Simulation summary

DFT (r2SCAN) gives an O atom (bonded to 1 Ga and 2 Zn; 3.10 Å from the defect) at an O vacancy (charge +2; the missing O was bonded to 3 Ga; nearest metals Ga at 2.0 Å, Ga at 2.5 Å, Ga at 3.1 Å, Ga at 3.5 Å and Ga at 3.5 Å) in amorphous GaZnO_x (Ga/Zn = 2/1) (remark: such values missed their lab check; a learned potential made the glass) a quadrupole coupling C_Q of ¹⁷O of -4.32 MHz and a field-gradient asymmetry η of 0.79.